Calculated properties

Calculations on the gas-phase EI fragmentation pathway SiH2(NSi2H6) + e⁻ → SiH(NSi2H6) + H⁺ + 2e⁻ with PBE0-D3(BJ)//ωB97X-D3(BJ) (remark: not checked against measurements) yield a thermodynamic threshold (T = 0 K) of 16.03 eV.

Calculations on the gas-phase dissociative ionization e⁻ + Ga(EtCp)Me2 → Ga(EtCp)Me⁺ + CH3 + 2 e⁻ with B2GP-PLYP-D3(BJ)//ωB97X-D3(BJ) (remark: not checked against measurements) yield a thermodynamic threshold (T = 0 K) of 8.29 eV.

Calculations on the gas-phase DEA reaction e⁻ + CO → C + O⁻ with PBE0-D3(BJ)//ωB97X-D3(BJ) (remark: not checked against measurements) yield a thermodynamic threshold (T = 0 K) of 9.56 eV.

With PBE0-D3(BJ)//ωB97X-D3(BJ), we obtain for e + Mg(NH2) → Mg+ + NH2- + e (ion-pair production, gas phase) (remark: not checked against measurements) a thermodynamic threshold (T = 0 K) of 8.94 eV.

Calculations on the gas-phase dissociative ionization e⁻ + MoCl5(NHtBu) → MoCl4(NHtBu)⁺ + Cl + 2 e⁻ with r2SCAN-D4//ωB97X-D3(BJ) (remark: not checked against measurements; the neutral has a lower form) yield a thermodynamic threshold (T = 0 K) of 9.67 eV.

With ωB97M-V//ωB97X-D3(BJ), we obtain for the gas-phase dissociative electron attachment e⁻ + GeH2(OMe) → GeH2⁻ + OCH3 (remark: not checked against measurements) a thermodynamic threshold (T = 0 K) of 1.50 eV.

With r2SCAN-D4//ωB97X-D3(BJ), we obtain for the gas-phase ion-pair formation e⁻ + ZnCl2(NHMe2) → ZnCl2⁻ + HNMe2⁺ + e⁻ (remark: not checked against measurements) a thermodynamic threshold (T = 0 K) of 7.83 eV.

Calculations on the gas-phase dissociative ionization e⁻ + Ga(OMe) → Ga + OCH3⁺ (rearranged) + 2 e⁻ with CCSD(T)//ωB97X-D3(BJ) (remark: not checked against measurements) yield a thermodynamic threshold (T = 0 K) of 11.29 eV.